Simulation summary

crystal  system  theory  remark  initial-state gallium 1s core-electron binding energy minus its mean value in the film without defects [eV]  initial-state Ga 1s core-level shift (CLS) from the same atom's binding energy in the pristine structure [eV]
gallium zinc oxide (amorphous, 5 Ga per 1 Zn)  Ga atom (bonded to 4 O; 3.11 Å from the defect) at interstitial H (charge -1; as H on metal; nearest metals Ga at 1.6 Å, Ga at 1.7 Å, Ga at 2.8 Å, Ga at 3.0 Å and Ga at 3.1 Å)  DFT-r2SCAN  not checked against measurements; a learned potential made the glass; usually not the lowest form at this charge; without the cell's charged background, about 0.2 eV higher per unit of positive charge; with the core hole its sign may differ  -0.13  -0.18
low-density amorphous InGaZnO₄ (5.53 g/cm³)  Ga atom (bonded to 4 O; 3.24 Å from the defect) at interstitial H (charge -1; as H on metal; nearest metals Ga at 1.5 Å, Ga at 2.7 Å, Ga at 2.8 Å, Ga at 3.2 Å and Zn at 3.3 Å)  DFT-r2SCAN  not checked against measurements; a learned potential made the glass; usually not the lowest form at this charge; includes a lasting rearrangement of the glass; without the cell's charged background, about 0.2 eV higher per unit of positive charge; with the core hole its sign may differ  -0.21  -0.44
amorphous Ga-Zn oxide (Ga:Zn = 2:1)  Ga atom (bonded to 4 O; 3.06 Å from the defect) at an O vacancy with one H 3.6 Å away (charge -1; as H on metal; the missing O was bonded to 2 Ga and 1 Zn; the metals nearest to the vacant site are Ga at 1.5 Å, Ga at 1.6 Å, Zn at 2.1 Å, Ga at 3.2 Å and Ga at 3.2 Å)  DFT-r2SCAN  not checked against measurements; a learned potential made the glass; metals trap two of the electrons; includes a lasting rearrangement of the glass; without the cell's charged background, about 0.2 eV higher per unit of positive charge; with the core hole its sign may differ  0.04  -0.04
amorphous Ga2O3  Ga atom (bonded to 5 O; 3.58 Å from the defect) at an O vacancy with one H 2.9 Å away (charge -1; as H on metal; the missing O was bonded to 3 Ga; the metals nearest to the vacant site are Ga at 1.3 Å, Ga at 1.6 Å, Ga at 2.6 Å, Ga at 3.5 Å and Ga at 3.5 Å)  DFT-r2SCAN  not checked against measurements; a learned potential made the glass; metals trap two of the electrons; without the cell's charged background, about 0.2 eV higher per unit of positive charge; with the core hole its sign may differ  -0.24  -0.04
a-In–Ga–Zn–O with cation ratio In:Ga:Zn = 1:4:1  Ga atom (bonded to 4 O; 3.28 Å from the defect) at an O vacancy (charge 0; the missing O was bonded to 1 In and 2 Ga; nearest metals Ga at 1.8 Å, In at 1.8 Å, Ga at 2.6 Å, Ga at 3.3 Å and Ga at 3.3 Å)  DFT-r2SCAN  not checked against measurements; a learned potential made the glass; with the core hole its sign may differ  0.11  0.06
a-In–Ga–Zn–O with cation ratio In:Ga:Zn = 1:3:6  Ga atom (bonded to 4 O; 2.69 Å from the defect) at an O vacancy (charge +2; the missing O was bonded to 2 Ga and 1 Zn; nearest metals Ga at 1.8 Å, Zn at 1.9 Å, Ga at 2.7 Å, In at 3.1 Å and Zn at 3.1 Å)  DFT-r2SCAN  not checked against measurements; a learned potential made the glass; without the cell's charged background, about 0.2 eV higher per unit of positive charge; with the core hole its sign may differ  -0.18  -0.10
amorphous Ga-Zn oxide (Ga:Zn = 1:1)  Ga atom (bonded to 5 O; to 4 O without the defect; 2.43 Å from the defect) at an O vacancy holding two H (charge +2; as one H on metal and a hydroxyl; the missing O was bonded to 2 Ga and 1 Zn; nearest metals Ga at 1.5 Å, Zn at 2.4 Å, Ga at 2.5 Å, Zn at 3.1 Å and Zn at 3.3 Å)  DFT-r2SCAN  not checked against measurements; a learned potential made the glass; without the cell's charged background, about 0.2 eV higher per unit of positive charge; with the core hole its sign may differ  0.04  0.39
indium gallium oxide (amorphous, 1 In per 2 Ga)  Ga atom (bonded to 4 O; 2.30 Å from the defect) at an O vacancy holding two H (charge 0; as two H on metals; the missing O was bonded to 2 In and 1 Ga; nearest metals Ga at 1.9 Å, Ga at 2.7 Å, In at 2.9 Å, Ga at 3.2 Å and In at 3.3 Å)  DFT-r2SCAN  not checked against measurements; a learned potential made the glass; with the core hole its sign may differ  -0.36  0.09
indium gallium oxide (amorphous, 1 In per 5 Ga)  Ga atom (bonded to 5 O; 3.22 Å from the defect) at interstitial H (charge -1; as a hydroxyl; nearest metals Ga at 2.6 Å, In at 2.7 Å, Ga at 2.8 Å, Ga at 3.1 Å and Ga at 3.2 Å)  DFT-r2SCAN  not checked against measurements; a learned potential made the glass; metals trap two of the electrons, and in HSE06 such forms are almost never as stable as charge +1; includes a lasting rearrangement of the glass; without the cell's charged background, about 0.2 eV higher per unit of positive charge; with the core hole its sign may differ  -0.15  -0.06